Calculated properties

We ran transition-state theory on RPBE//r²SCAN+rVV10 on the reaction O-SiH3* + MeOH → O-SiH2(OMe)* + H2 (co-reactant's ligand exchange; following O-H* + SiH3(NiPr2) → O-SiH3* + HNiPr2; the grafted Si is bonded to one O of the surface) on low-cristobalite SiO₂(101) carrying 4.9 single (Q³) SiOH groups per 100 Å² (cell area 1.63 nm²) (remark: r2SCAN+rVV10 missed its lab check on barriers; a higher saddle may lie on the way) and found that its lg(r/s⁻¹) per vacant site for reaction from the gas phase at 100 °C and 1 Torr is -16.4, its lg(r/s⁻¹) per vacant site for reaction from the gas phase at 200 °C and 1 Torr is -13.0, its lg(r/s⁻¹) per vacant site for reaction from the gas phase at 300 °C and 1 Torr is -10.9, its lg(r/s⁻¹) per vacant site for reaction from the gas phase at 400 °C and 1 Torr is -9.3, its base-10 logarithm of the forward reaction rate constant (s⁻¹) from the adsorbed complex at 100 °C is -8.1 and its base-10 logarithm of the forward reaction rate constant (s⁻¹) from the adsorbed complex at 200 °C is -4.2.